Y3PdLi2 [P4/mmm] | r²SCAN | a-axis length: 3.617 Å | lattice parameter c: 11.15 Å | density ρ: 4.406 g/cm³ | average nearest-neighbor distance: 3.126 Å | average distance from Li to its 8 nearest neighbors: 3.224 Å
In<sub>5</sub>GaSe<sub>3</sub>S<sub>3</sub> [#156], +0.75% equibiaxial strain in (0001) | r2SCAN+D3(BJ) | a-axis length: 3.929 Å | lattice parameter c: 24.55 Å | density ρ: 4.943 g/cm³ | average nearest-neighbor distance: 2.560 Å | shortest center-to-vertex distance in the In coordination polyhedron: 2.534 Å | maximum first-shell bond length around indium: 2.793 Å